DFT results

Compound	Symmetry	Case	Functional	Remark	Result
InAuNiSn	P3m1, #156	under biaxial strain of +1.5% in the (11-20) plane, other dimensions fixed	optB88-vdW	doubtful	E_strain 5.399 meV per atom
Cs₃Ta₂BiO₉	P-3m1, #164	-	GGA-PBEsol	-	single-crystal elastic constant C33 280.8 GPa; single-crystal elastic constant C44 106.2 GPa; Poisson's ratio ν_H in the Hill approximation 0.213; isotropic aggregate V_P 5.768 km/s; polycrystalline shear wave velocity 3.482 km/s; Debye temperature Θ_D from the average sound velocity 471.4 K
La₂S₂Te	Immm, #71	-	r²SCAN	-	formation enthalpy -2.3 eV atom⁻¹
ZnIn	P6₃/mmc, #194	-	SCAN+rVV10	-	electronic density of states near the Fermi level (within about 0.2 eV) 0.271 states/eV per atom; mean Fermi velocity ⟨v_F⟩ 12.97 10⁵ m/s
W₃Mo₂Ru	P4/mmm, #123	-	r²SCAN	-	formation enthalpy 0.1 eV atom⁻¹
La2CdSi	Fm-3m	-	r2SCAN+D3(BJ)	-	formation enthalpy -0.5 eV atom⁻¹
ScAgSe2	R3m	-1.5% uniaxial strain along [0001]	r²SCAN	-	E_strain 1.617 meV per atom; tension-positive uniaxial stress -1.438 GPa
ordered Rb₀.₅Na₀.₅LiSe	P4mm, #99	-	HSE	doubtful: it includes the strain energy of another functional's geometry	formation enthalpy -1.3 eV atom⁻¹
chalcopyrite-type ZnSnP₂	-	(001)-plane biaxial strain: +2%	GGA-PBEsol	without LO-TO splitting	highest phonon wavenumber at q = 0 (without LO–TO splitting) 341 1/cm
TaWMoAs₃	R3, #146	-	HISS+SOC	-	calculated energy gap 0.0 eV
InGaAlVAs₄	Pm, #6	under uniaxial strain of +2.4% in the [100] direction	HSE	-	maximum local spin moment 1.989 μB; E_strain 3.721 meV per atom; tension-positive uniaxial stress 2.050 GPa
CuInSn	P2₁/m, #11	-	r2SCAN+SOC	-	average volume per atom 22 Å3/atom